Simulation summary

Ni7Cu2 (P-31m, trigonal)
functional: r2SCAN
E_form: 0.04 eV per atom

Hg2Sn2Se3Te (Amm2, orthorhombic)
functional: r2SCAN+SOC
remark: doubtful: it includes the strain energy of another functional's geometry
E_form: -0.17 eV per atom

VGe2 (I4/mmm)
functional: PBEsol
E_form: -0.22 eV per atom

ScIn2Al2As5 (R3m, rhombohedral)
functional: PBEsol
E_form: -0.38 eV per atom